Computed values

We ran r2SCAN on O vacancy with 2 added H atoms near the monoclinic HfO2(001)/amorphous SiO2 interface (defect depth 0.7 Å from interface 1, host m-HfO2) (remark: one site in one model; not checked against measurements) and found that its binding energy (positive if bound) relative to 2 separate atoms of interstitial H 4.7 Å into the monoclinic HfO2 (Fermi level at mid-gap of monoclinic HfO2) is 1.21 eV and its binding energy (positive if bound) relative to 2 separate atoms of interstitial H 4.7 Å into the monoclinic HfO2 (Fermi level at the CBM of monoclinic HfO2) is 1.56 eV.